Computed values

formula; space group; method; unscreened plasma energy of free electrons [eV]; least unscreened plasma energy over polarisations [eV]; lowest plasmon [eV]; plasmonic quality −ε1/ε2 at 633 nm; sunlight absorbed by an opaque piece [%]; daylight through a 10 nm film [%]
Ba6Au5P; Immm; DFT (r2SCAN); 2.71; 2.53; 9.10; 0.21; 53; 50